Computed values

- YBaSi₄N₇ [P6₃mc, no. 186]: r2SCAN CBM effective mass 0.51 m_0